compound & space group & system & method & remark & result \\
\hline
wurtzite AlN & P6$_{3}$mc, No. 186 & Sn on the Al site (SnAl), 0 charge state, S = 1/2, symmetry close to Cs & HSE06 & this charge is never the stable one & total aluminum spin population 0.14 electrons; total nitrogen spin population 0.59 electrons; total tin spin population 0.26 electrons \\
α-Al2O3 & R-3c & Na on Al's site, charge +1, spin 3/2, about C3 symmetry & r2SCAN on HSE06 geometries & the ground state is unsure & total aluminum spin population -0.04 electrons; total sodium spin population 0.04 electrons; total oxygen spin population 3.00 electrons \\